Computed values

1. the reaction COOH* → CO* + OH* on Al/Cu-terminated θ-CuAl2(101): RPBE//rev-vdW-DF2 (remark: the saddle is mainly another motion than the bond's breaking) transition-state energy relative to the adsorbed reactant 0.60 eV
2. bare C54-TiSi2(001), surface Ti atom (bonded to 7 Si, and to Cl of the adsorbate; 0.1 Å above the adsorbate-free surface's top heavy atom) beside reacted AlMeCl2 (inserted into a surface bond), coverage 0.64 per nm²: PBEsol ΔSCF on r²SCAN+rVV10 geometries (remark: its lab check passed, but had no case like this; the thin slab distorts; the surface is metastable, as it has a lower form; its calibration, in a metal, may not carry over; other products may be lower) BE(Ti 2p3/2) relative to the Fermi edge with single-line experimental calibration 453.98 eV
3. SiBrCl₃(ads) → SiBrCl₂(ads) + Cl(ads) on HfSi(210) (Si termination, b < c < a setting): rev-vdW-DF2 breaking Si-Cl bond distance at the TS 2.15 Å, transition-state imaginary-mode wavenumber with immobile slab atoms, sign dropped 72 cm⁻¹, net Bader charge on the adsorbate in the activated complex -0.39 e, ZPE correction to the forward barrier -0.02 eV
4. vacant O site near the interface of orthorhombic-phase Hf₀.₅Zr₀.₅O₂(100) on amorphous SiO₂, in orthorhombic Hf₀.₅Zr₀.₅O₂, 1.8 Å from interface 1: HISS (remark: one site in one model; the defect moves or rebonds away from this site; the same calculation in HSE06 missed its lab check) E_t − E_V (+2/0, o-Hf₀.₅Zr₀.₅O₂) 5.69 eV
5. clean GaN(101̄0) surface, ordered monolayer of the thiol C7H8S (R-SH → RS* + H*, R = benzyl, H* on a surface anion): BEEF-vdW on rev-vdW-DF2 geometries (remark: this kind of calculation missed its lab check) energetically most favorable coverage on a per-molecule basis (out of 2.43, 3.04 and 4.06) 2.43 molecules/nm²
6. near-interfacial V_O center in the SiO₂ (amorphous)/β-Ga₂O₃(010) stack, 1.5 Å deep in the a-SiO₂ layer measured from interface 1, bonded to 2 Si: TASK (remark: one site in one model; includes a wider rearrangement of the stack; the same calculation in HSE06 missed its lab check) effective correlation energy U (negative for negative-U behavior), charge state +1 -2.30 eV
7. amorphous phase of In-Ga-Zn-O with 2:1:3 cation stoichiometry, O atom (neighbours Zn at 1.91 Å (which has 4 O), Ga at 1.91 Å (4 O), Zn at 1.96 Å (4 O), In at 2.26 Å (6 O); 2.78 Å from the defect) at an O vacancy (charge 0; the missing O was bonded to 2 In and 1 Zn; nearest metals In at 2.0 Å, Zn at 2.3 Å, In at 2.6 Å, Zn at 2.6 Å and In at 3.0 Å): HSE06 on r²SCAN geometries (remark: such values missed their lab check; a learned potential made the glass; it may ionize in a larger cell) ¹⁷O quadrupolar coupling constant C_Q -2.23 MHz, electric-field-gradient (EFG) asymmetry η 0.54
8. amorphous ternary oxide containing gallium and zinc in a mole ratio of 1 to 5, O atom (bonded to 4 Zn; 2.86 Å from the defect) at an O vacancy with one H 2.6 Å away (charge -1; as H on metal; the missing O was bonded to 1 Ga and 2 Zn; the metals nearest to the vacant site are Zn at 1.4 Å, Zn at 1.5 Å, Zn at 1.8 Å, Ga at 2.5 Å and Zn at 2.9 Å): DFT (r2SCAN) (remark: not checked against measurements; a learned potential made the glass; it may ionize in a larger cell; metals trap two of the electrons, and in HSE06 such forms are almost never as stable as charge +1; without the cell's charged background, about 0.2 eV higher per unit of positive charge; with the core hole its sign may differ) initial-state chemical shift of the O 1s binding energy from its mean in the defect-free film 0.02 eV, initial-state oxygen 1s core-electron binding energy minus that of the same atom without the defect 0.09 eV
9. α-Al₂O₃, hydrogen at an interstitial site next to a zirconium-for-aluminum substitution (Hᵢ–Zr_Al), spin-1/2 center with charge -1 and roughly C1 symmetry: hybrid DFT (HSE06) total aluminum spin population 0.04 electrons, total hydrogen spin population 0.05 electrons, total oxygen spin population 0.25 electrons, total zirconium spin population 0.65 electrons
10. amorphous phase of In-Ga-Zn-O with 1:4:1 cation stoichiometry, Zn atom (bonded to 4 O; 2.77 Å from the defect) at an O vacancy with one H 2.5 Å away (charge +1; as H on metal; the missing O was bonded to 3 Ga; the metals nearest to the vacant site are Ga at 1.8 Å, Ga at 2.2 Å, Ga at 2.3 Å, Zn at 2.8 Å and Ga at 3.1 Å): LAK on r²SCAN geometries (remark: such values missed their lab check; a learned potential made the glass) C_Q(⁶⁷Zn) 27.0 MHz
11. otherwise adsorbate-free InN(112̄0) surface, reaction C2H5* + H* → C2H6(g) (recombinative desorption) at two bonded surface atoms (In-C2H5 and N-H), 1.40 nm² slab cell: rev-vdW-DF2//r²SCAN+rVV10 (remark: r2SCAN+rVV10 missed its lab check on barriers) forward activation energy 1.69 eV, reverse activation energy from an intermediate 1.51 eV
12. GaAs, platinum-for-gallium substitution (Pt_Ga), charge 0, spin 3/2, about Td symmetry, nucleus: Pt with 4 As at 2.44 Å, part of the defect and with the most spin: hybrid DFT (HSE06) (remark: transition-metal guests' couplings missed their lab check; the ground state is unsure; the orbital term is left out, and may be large) anisotropic ¹⁹⁵Pt hyperfine coupling constant b (A∥ = a + 2b) 0.00 MHz